{"compound": "hexagonal WB4 (tungsten tetraboride)", "space_group": "P63/mmc", "system": "(10-10)-oriented surface, 10.2 Å thick film", "method": "r²SCAN+SOC", "remark": "doubtful: it includes the strain energy of another functional's geometry", "surface energy per unit area [J/m²]": 2.9}
{"compound": "rhombohedral CaZnSbH", "space_group": "R3m", "method": "hybrid DFT (HSE06)", "calculated electronic band gap [eV]": 0.9}
{"compound": "rhombohedral Sc2InS", "space_group": "R-3m", "method": "DFT (r2SCAN)", "unit cell dimension a [angstrom]": 3.573, "lattice constant c [angstrom]": 22.66}
{"compound": "monoclinic Cr2AsPS8", "space_group": "Cm", "method": "rVV10", "volume per atom [Å^3/atom]": 21}
{"compound": "Sr4MgIn3", "space_group": "R-3m", "method": "HSE12s+SOC", "calculated electronic band gap [eV]": 0.0}
{"compound": "hexagonal Au3Ag", "space_group": "P63/mmc", "system": "(0001)-oriented surface, 4.8 Å thick film", "method": "DFT (r2SCAN)", "remark": "doubtful", "work function φ [eV]": 5.2}
{"compound": "cubic MgTiZn2", "space_group": "Fm-3m", "system": "(110)-oriented surface, 11.1 Å thick film", "method": "mBEEF", "remark": "doubtful: it includes the strain energy of another functional's geometry", "surface energy per unit area [J/m²]": 1.3}
{"compound": "orthorhombic ScCuSnS3", "space_group": "Cmc21", "system": "(110)-oriented surface, 7.2 Å thick film", "method": "r²SCAN+SOC", "E_vac − E_VBM [eV]": 5.2}
{"compound": "cubic PdTl2Cl6", "space_group": "Fm-3m", "system": "(111)-oriented surface, 11.2 Å thick film", "method": "optB88-vdW", "electron affinity [eV]": 6.2}
{"compound": "Fe4Pt2Pd2Ni", "system": "(100) surface slab, film thickness ~11 Å, plane indexed on the ordered lattice, Co replacing the outermost Pd atoms", "method": "DFT (r2SCAN)", "work function φ [eV]": 4.4}
{"compound": "rhombohedral Li2TlAsI6", "space_group": "R-3", "system": "(11-20)-oriented surface, 10.8 Å thick film", "method": "DFT-PBEsol", "electron affinity [eV]": 4.4}
{"compound": "orthorhombic Cs4Na2Li2TeSe3", "space_group": "Fmm2", "method": "B3LYP", "remark": "doubtful: it includes the strain energy of another functional's geometry", "ΔH_mix relative to Cs2NaLiTe2 (P-4m2) and Cs2NaLiSe2 (P-4m2) [meV per atom]": 8.368}
{"compound": "Zr6MoRh", "space_group": "I4/mmm", "system": "(100) surface, 4.6 Å film", "method": "r²SCAN+D3(BJ)-ATM", "surface energy per unit area [J/m²]": 1.8}
{"compound": "cubic Ba3SiO5 (tribarium silicate)", "space_group": "P-43m", "method": "PBEsol+D4", "Hill-averaged shear modulus G_H [GPa]": 31.51, "aggregate Young's modulus Y (VRH) [GPa]": 84.10, "C11 [GPa]": 117.2, "C12 [GPa]": 68.35, "C44 [GPa]": 37.37, "Voigt-Reuss-Hill Poisson ratio ν_VRH": 0.334}
{"compound": "tetragonal ordered Cs0.5Li0.5I", "space_group": "P4/nmm", "system": "neutral I_i center, 64-atom simulation cell, with respect to the elemental phases", "method": "DFT (r2SCAN)", "formation energy E_f [eV]": 1.1}
{"compound": "monoclinic Fe5Ga", "space_group": "C2/m", "method": "PBEsol+DMFT", "largest persistent d-electron local moment in the paramagnet [Bohr magnetons]": 1.969, "largest instantaneous d-shell magnetic moment [Bohr magnetons]": 2.429}